transition-state theory on r²SCAN+rVV10 predicts that the reaction Si-Si + H2O → Si-OH + H-Si of one molecule with one Si-Si bond in amorphous hydrogenated silicon-rich nitride (SiN:H) with 13 atomic percent hydrogen (simulation cell Si52N56H16) (at one 2.5 Å bond picked as typical, with the attacked Si bonded to 3 N and 1 Si, and the leaving Si to 3 N and 1 Si at angles of 81°, 109° and 133° to the bond) (remark: not checked against measurements; the glass is a bond-switching model; the attacked bond doesn't fully break; no tunnelling or back reaction) has a decadic logarithm of the kinetic prefactor in s⁻¹ with the zero-point vibrational term at 900 °C of 11.9.
transition-state theory on r²SCAN+rVV10 gives the reaction Si-Si + HCl → Si-Cl + H-Si of one molecule with one Si-Si bond in amorphous hydrogenated silicon carbide (a-SiC:H) containing 42 at.% hydrogen (Si40C44H60 model) (at one 2.39 Å bond picked as typical, with the attacked Si bonded to 2 C and 2 Si, and the leaving Si to 1 H, 2 C and 1 Si at angles of 98°, 116° and 116° to the bond) (remark: not checked against measurements; the glass is a bond-switching model; no tunnelling or back reaction) a decadic logarithm of the kinetic prefactor in s⁻¹ with the zero-point vibrational term at 900 °C of 12.9.